DFT results

Formula  System  Theory  Remark  Calculated reaction energy of the conversion reaction [eV]
bare amorphous HfO2  reaction Hf* + TiCl4(g) → [1 Ti in Hf's place]* + HfCl4(g) at a top Hf atom (originally bonded to 5 O), 1.19 nm² cell  rev-vdW-DF2//r2SCAN+rVV10  not checked against measurements; one patch of a glass that a learned potential made  0.36
bare bixbyite In2O3(111)  reaction In* + NbF5(g) → [1 Nb in In's place, with 2 F adsorbed]* + InF3(g) at a top In atom (originally bonded to 5 O), 1.78 nm² cell  ωB97M-V//r2SCAN+rVV10  not checked against measurements  0.17
adsorbate-free amorphous Al₂O₃  reaction Al* + NbCl5(g) → [1 Nb in Al's place, with 2 Cl adsorbed]* + AlCl3(g) at a top Al atom (originally bonded to 3 O), 1.11 nm^2 surface supercell  rev-vdW-DF2//r2SCAN+rVV10  not checked against measurements; one patch of a glass that a learned potential made  -1.59